Computed values

crystal, space group, system, method, remark, result
Ti2Mo2CN, Imm2, -, DFT-r2SCAN, -, longest distance from Ti to its first shell of neighbours 2.136 Å
C₂H₁₂F₆N₆Ti, C2/m, "biaxial ε_∥ = -1.2%, (001) plane", HSE06+D3, -, longest distance from Ti to its first shell of neighbours 1.869 Å; strain normal to the (001) plane 1.801 %
SnTe₈TiZr₂, C2/m, "biaxial ε_∥ = +1.5%, (001) plane", r2SCAN+D3(BJ), -, longest distance from Ti to its first shell of neighbours 2.848 Å; strain normal to the (001) plane -1.675 %
Co₁₂TaTi₃, Immm, at a pressure of 3 GPa, DFT-r2SCAN, doubtful, longest distance from Ti to its first shell of neighbours 2.588 Å; change in volume -1.538 %
TaTiW4, C2/m, -0.8% uniaxial strain along [010], DFT-r2SCAN, -, longest distance from Ti to its first shell of neighbours 2.792 Å; mean transverse strain 0.228 %
Ni₃Ti, Pmmn, at a pressure of 15 GPa, DFT-r2SCAN, -, longest distance from Ti to its first shell of neighbours 2.528 Å; change in volume -6.094 %
Zr2Ti4GeAs2, Amm2, at 1.5 GPa, DFT-r2SCAN, -, longest distance from Ti to its first shell of neighbours 3.164 Å; change in volume -1.097 %
HfSe₆Ti₂, C2/m, "biaxial ε_∥ = -2.4%, (001) plane", DFT-r2SCAN, -, longest distance from Ti to its first shell of neighbours 2.586 Å; strain normal to the (001) plane 3.167 %
O₇PbTi₃, P2₁/m, uniaxially strained by +3% along [010], DFT-r2SCAN, -, longest distance from Ti to its first shell of neighbours 2.268 Å; mean transverse strain -1.032 %
TiRuNi3Al3, Amm2, +0.8% uniaxial strain along [100], DFT-r2SCAN, -, longest distance from Ti to its first shell of neighbours 2.972 Å; mean transverse strain -0.207 %
Ti₇W₅, Cmmm, "biaxial ε_∥ = +1.5%, (001) plane", DFT-r2SCAN, -, longest distance from Ti to its first shell of neighbours 3.584 Å; strain normal to the (001) plane -1.502 %
SSe₃SnTi, Cm, "biaxial ε_∥ = +2%, (100) plane", r2SCAN+D3(BJ), -, longest distance from Ti to its first shell of neighbours 2.637 Å; strain normal to the (100) plane -2.902 %